Simulation summary

1. Nb2C (Pnma): rev-vdW-DF2 highest phonon frequency, without LO-TO splitting 661 cm-1, zero-point energy 0.063 eV/atom, vibrational entropy at 298 K per mole of formula units 61.3 J/(mol K)
2. alpha-V2O5 (Pmmn): rev-vdW-DF2 (remark: has imaginary modes) highest phonon frequency, without LO-TO splitting 1050 cm-1, zero-point energy 0.076 eV/atom, vibrational entropy at 298 K per mole of formula units 133.3 J/(mol K)
3. beta-palladium monohydride: rev-vdW-DF2 (remark: has imaginary modes) highest phonon frequency, without LO-TO splitting 706 cm-1, zero-point energy 0.031 eV/atom, vibrational entropy at 298 K per mole of formula units 76.9 J/(mol K)
4. dicobalt boride (I4/mcm, tetragonal): rev-vdW-DF2 highest phonon frequency, without LO-TO splitting 526 cm-1, zero-point energy 0.055 eV/atom, vibrational entropy at 298 K per mole of formula units 64.1 J/(mol K)
5. m-hafnium(IV) oxide: rev-vdW-DF2 highest phonon frequency, without LO-TO splitting 794 cm-1, zero-point energy 0.066 eV/atom, vibrational entropy at 298 K per mole of formula units 58.9 J/(mol K)
6. cobaltous oxide (R3m, rhombohedral): rev-vdW-DF2 (remark: has imaginary modes; open d shells are described poorly without a U) highest phonon frequency, without LO-TO splitting 536 cm-1, zero-point energy 0.053 eV/atom, vibrational entropy at 298 K per mole of formula units 56.0 J/(mol K)
7. hafnium iodide (C2/c, monoclinic): rev-vdW-DF2 (remark: has imaginary modes) highest phonon frequency, without LO-TO splitting 182 cm-1, zero-point energy 0.016 eV/atom, vibrational entropy at 298 K per mole of formula units 260.6 J/(mol K)
8. ruthenium monoboride (P-6m2, hexagonal): rev-vdW-DF2 highest phonon frequency, without LO-TO splitting 700 cm-1, zero-point energy 0.072 eV/atom, vibrational entropy at 298 K per mole of formula units 32.2 J/(mol K)
9. hexagonal tungsten monocarbide (P-6m2, hexagonal): rev-vdW-DF2 highest phonon frequency, without LO-TO splitting 742 cm-1, zero-point energy 0.078 eV/atom, vibrational entropy at 298 K per mole of formula units 32.2 J/(mol K)
10. tungsten(V) oxytrichloride (P4_2/mnm, tetragonal): rev-vdW-DF2 (remark: has imaginary modes) highest phonon frequency, without LO-TO splitting 962 cm-1, zero-point energy 0.045 eV/atom, vibrational entropy at 298 K per mole of formula units 148.7 J/(mol K)
11. Ni23B6 (Fm-3m, cubic): rev-vdW-DF2 highest phonon frequency, without LO-TO splitting 561 cm-1, zero-point energy 0.049 eV/atom, vibrational entropy at 298 K per mole of formula units 704.2 J/(mol K)
12. triclinic ruthenium tetraphosphide: rev-vdW-DF2 highest phonon frequency, without LO-TO splitting 511 cm-1, zero-point energy 0.059 eV/atom, vibrational entropy at 298 K per mole of formula units 95.4 J/(mol K)
13. Ni31Si12 (P321, trigonal): rev-vdW-DF2 highest phonon frequency, without LO-TO splitting 401 cm-1, zero-point energy 0.042 eV/atom, vibrational entropy at 298 K per mole of formula units 1167.4 J/(mol K)
14. CsCl-type ZnRh: rev-vdW-DF2 highest phonon frequency, without LO-TO splitting 247 cm-1, zero-point energy 0.030 eV/atom, vibrational entropy at 298 K per mole of formula units 67.0 J/(mol K)
15. tungsten dichloride (Cmce, orthorhombic): rev-vdW-DF2 highest phonon frequency, without LO-TO splitting 332 cm-1, zero-point energy 0.036 eV/atom, vibrational entropy at 298 K per mole of formula units 95.0 J/(mol K)
16. alpha-zirconium (P6_3/mmc, hexagonal): rev-vdW-DF2 highest phonon frequency, without LO-TO splitting 201 cm-1, zero-point energy 0.023 eV/atom, vibrational entropy at 298 K per mole of formula units 39.3 J/(mol K)